Calculated properties

rev-vdW-DF2 predicts that ferromagnetic Ni(100) with one Ni atom at a depth of 1.7 Å replaced by As has a vertical position of As above the clean surface's outermost atoms of -1.65 Å, an off-site displacement of As of 0.04 Å, a d_min(As–Ni) of 2.45 Å, a partial charge on As from Bader analysis of 0.02 e, a change in slab magnetic moment of -2.8 Bohr magnetons and a maximum relaxation distance of any host atom of 0.05 Å.